Computed values

PBEsol ΔSCF on r²SCAN geometries run on α-aluminum oxide, Pt at the Al position (PtAl), charge -3, atom: Al with 6 O at 1.77 to 2.24 Å, 3.0 Å from the defect (remark: such values missed their lab check, which had only other elements) finished: Al 2p binding energy shift with respect to the pristine bulk = -1.39 eV